| formula | symmetry | case | functional | remark | result | experiment |
|---|---|---|---|---|---|---|
| ZrGe2O6 | P-31m, #162 | [11-20], [0001] shear strain component = +6.75% | DFT-HSE06 | - | calculated smallest direct gap 5.267 eV | - |
| Zr2TiMo3N6 | P312, #149 | - | DFT-PBEsol | - | minimum optical phonon frequency ω_min at the Γ point (imaginary modes negative) 76.27 cm⁻¹ | - |
| MgZnO2 | R-3m | +0.8% uniaxial strain along [0001] | DFT-HSE06 | - | calculated band gap 4.01 eV | Mg0.5Zn0.5O (alloy): band gap = 4.5 eV (film) |
| ordered Ti2Se0.5S0.5 | P-6m2, #187 | with the lattice vectors of Hf4SeS | DFT-PBEsol | - | calculated band gap 0.00 eV | - |
| ZrSnPtS6 | P3m1 | +1.5% shear strain between [11-20] and [1-100] | PET-MAD-S 1.6+D3(BJ) (machine-learned potential) | - | energy difference ΔE with respect to the unstrained lattice 0.821 meV/atom; shear stress τ 0.834 GPa | - |
| MgMnPt2 | Pmmm, #47 | +1.5% axial strain in the [110] direction | AM05 | - | electronic density of states near the Fermi level (within about 0.4 eV) 0.361 states/eV per atom; maximum atom-resolved spin moment 3.822 μ_B | - |
| Se2PtS6 | C2/m, #12 | - | PET-OMat-S+D3(BJ) (machine-learned potential) | - | ΔHf -0.05 eV per atom | - |
| inverse spinel Mg2TiO4 | Imma, #74 | - | SCAN+rVV10 | - | mean atomic volume 10.6 Å³ per atom | - |
| YAgSn2S4 | P2/m, #10 | +1% axial strain in the [001] direction | DFT-r2SCAN | - | cell length a 6.821 angstrom; lattice constant b 4.011 angstrom; c-axis lattice parameter 7.182 angstrom; ρ 5.035 g cm⁻³; average nearest-neighbour interatomic distance 2.807 angstrom; min. Y–1NN distance 2.764 angstrom | - |
| Ag2CuSbS4 | I-4, #82 | - | PET-OMAD-S (machine-learned potential) | without LO-TO splitting | highest-frequency Γ mode without LO–TO splitting 318 cm⁻¹ | - |
| BaAuZnGa2 | I-4m2 | - | DFT-PBEsol | - | electronic density of states near the Fermi level (within about 0.2 eV) 0.608 states/eV per atom; ħω_p (directional average) 4.851 eV; ab-plane unscreened plasma frequency 4.922 eV; Drude plasma energy ħω_p along the c axis 4.708 eV; ρ0λ averaged over transport directions 13.52 10⁻¹⁶ Ω m²; in-plane ρλ product 12.15 10⁻¹⁶ Ω m² | - |
| Ca2Pt2Sn | Immm | - | DFT-r2SCAN | - | electronic density of states near the Fermi level (within about 0.2 eV) 0.478 states/eV per atom; ħω_p (directional average) 4.562 eV; ρ0λ averaged over transport directions 16.83 10⁻¹⁶ Ω m² | - |
| Ag3PS4 | I-42m, #121 | - | PET-OMAD-S (machine-learned potential) | - | Hill shear modulus 15.08 GPa; polycrystalline Young's modulus (Hill) 41.96 GPa; c11 79.26 GPa; c12 58.26 GPa; c13 56.44 GPa; c33 77.26 GPa | - |
| Ag2AlBS4 | I-4, #82 | - | mTASK | - | calculated band gap 3.60 eV | - |
| VGa | Cmmm, #65 | - | DFT (LDA) | - | calculated band gap 0.00 eV | VGa (phase not stated): band gap = 0 eV (a metal, no gap) |
| ScBi3Se6 | R3m, #160 | - | r2SCAN0 | - | calculated band gap 1.97 eV | - |
| GaAl3As3Bi | R3m | - | r2SCAN-L | - | mean atomic volume 25.0 Å³ per atom | - |
| HfZrO | P3m1, #156 | - | DFT-r2SCAN | - | electronic density of states near the Fermi level (within about 0.2 eV) 0.247 states/eV per atom; Fermi velocity averaged over the Fermi surface 6.202 10⁵ m/s; ħω_p (directional average) 4.229 eV; ab-plane unscreened plasma frequency 3.528 eV; Drude plasma energy ħω_p along the c axis 5.362 eV; ρ0λ averaged over transport directions 18.69 10⁻¹⁶ Ω m² | - |
| ordered In0.5Ga0.5P0.25Sb0.75 | Cm, #8 | external pressure of 4.5 GPa | DFT-r2SCAN | - | longest Ga–X distance (X = first-shell neighbor) 2.620 angstrom; dilatation ΔV/V -6.874 % | - |
| BaSiO3 | R-3m | +2.4% biaxial strain in the (11-20) plane | PET-OMat-S (machine-learned potential) | - | energy difference ΔE with respect to the unstrained lattice 12.72 meV/atom; average in-plane stress (tensile positive) 6.608 GPa | - |
| CuInTe2 | I-42d, #122 | - | DFT-PBEsol | doubtful | lattice thermal conductivity in the c direction at 300 K 8.272 W/m·K | thermal conductivity = 4.9 W/(m K) (chalcopyrite, 300 K) |
| ordered In0.75Al0.25Sb0.75As0.25 | Cm, #8 | - | DFT-r2SCAN | - | calculated smallest direct gap 0.423 eV | - |
| SrHfO3 | Cmcm, #63 | (010) biaxial strain, ε = -1.5% | DFT-r2SCAN | - | cell length a 8.008 angstrom; lattice constant b 8.331 angstrom; c-axis lattice parameter 8.061 angstrom; ρ 7.760 g cm⁻³; average nearest-neighbour interatomic distance 2.170 angstrom; min. Hf–1NN distance 2.057 angstrom | unstrained SrHfO3 (orthorhombic perovskite, Pnma): density = 7.6 g/cm³ |
| InAsS4 | I-4 | - | DFT-PBEsol | - | calculated band gap 1.62 eV | - |